Calculated properties

- Sc$_{5}$AlN$_{6}$ in C2/m, #12: GGA-PBEsol (remark: doubtful: it includes the strain energy of another functional's geometry) ΔH$_{f}$ -1.90 eV atom⁻¹
- Fe$_{2}$CoNi$_{5}$ in Pmmm, #47: rev-vdW-DF2 (remark: doubtful: it includes the strain energy of another functional's geometry) ΔH$_{f}$ -0.06 eV atom⁻¹